With HSE06, we obtain for a film with its surfaces parallel to the (0001) planes of MgAg3 (film thickness ~7 Å) a computed band-gap energy of 0.0 eV.
With HSE06, we obtain for SrLaIn (space group P6_3/mmc) a computed band-gap energy of 0.0 eV.
Calculations on a (110) slab of Ir3PtGa4 (space group P4/mmm) (film 6.2 angstroms in thickness) with HSE06 yield a computed band-gap energy of 0.0 eV.
Calculations on MgAg2Cu (space group Fm-3m) with rev-vdW-DF2 yield a computed band-gap energy of 0.0 eV.